We ran PET-MAD-S 1.6 (machine-learned potential) on Ti2ZnGe [P4/mmm] (remark: without LO-TO splitting) and found that its ω_max(Γ) is 321 cm⁻¹.
We ran LDA on WSnS2Se2 [P-6m2] (remark: without LO-TO splitting) and found that its ω_max(Γ) is 414 cm⁻¹.